DFT results

blue gold (AuIn2), strontium dopant on an indium site, 1 in every 16 substituted by r²SCAN+SOC => electronic density of states near the Fermi level (within about 0.4 eV) 0.330 states/eV per atom
Ru2PtAl3 (Cmmm, no. 65), neutral missing ruthenium atom, 24 atoms per supercell by r²SCAN+SOC => electronic density of states near the Fermi level (within about 0.4 eV) 0.290 states/eV per atom